Within RPBE, the (001) surface plane of In5Bi2Te (Cm, no. 8) (remark: on the In side of (001), next to In) is found to have a dissociative adsorption barrier of gas-phase CO2 (RPBE) of 2.013 eV and a transition-state energy E_TS for dissociative adsorption of CO2 with the RPBE functional of 2.01 eV.

The (10-2) surface plane of FeCo6Ga3 (P2_1/m, no. 11) was studied in RPBE (remark: on (10−2), C next to Co, O to Co and Fe), where its dissociative adsorption barrier of gas-phase CO2 (RPBE) equals 0.596 eV and its transition-state energy E_TS for dissociative adsorption of CO2 with the RPBE functional equals 0.60 eV.

Within RPBE, the (010) surface plane of BaYCuS3 (Cmcm, no. 63) (remark: on (010), C next to Ba, O to Ba and S) is found to have a dissociative adsorption barrier of gas-phase CO2 (RPBE) of 2.726 eV, an activation barrier E_a for CO2(ads) dissociation calculated with the RPBE functional of 2.92 eV and a transition-state energy E_TS for dissociative adsorption of CO2 with the RPBE functional of 2.73 eV.

Within RPBE, the (001) surface plane of ZrNiZn4 (Pmma, no. 51) (remark: on the Ni side of (001), C nearest to Ni, O to Zr) is found to have a dissociative adsorption barrier of gas-phase CO2 (RPBE) of 0.114 eV.

The (010) surface plane of CuGeSiP3 (Cm, no. 8) was studied in RPBE (remark: on (010), C next to P, O to Si), where its dissociative adsorption barrier of gas-phase CO2 (RPBE) equals 0.762 eV, its dissociative chemisorption energy of CO2 with fragments on neighbouring sites at the RPBE level equals 0.75 eV and its transition-state energy E_TS for dissociative adsorption of CO2 with the RPBE functional equals 0.76 eV.

Within RPBE, the (100) surface plane of BiPdS (P2_13, no. 198) (remark: on (100), C next to Pd, O to S) is found to have a dissociative adsorption barrier of gas-phase CO2 (RPBE) of 2.451 eV, a dissociative chemisorption energy of CO2 with fragments on neighbouring sites at the RPBE level of 2.22 eV and a transition-state energy E_TS for dissociative adsorption of CO2 with the RPBE functional of 2.45 eV.

The (211) surface of Ga3Ge (Fm-3m) was studied in RPBE (remark: on (211), next to Ga), where its dissociative adsorption barrier of gas-phase CO2 (RPBE) equals 1.768 eV and its transition-state energy E_TS for dissociative adsorption of CO2 with the RPBE functional equals 1.77 eV.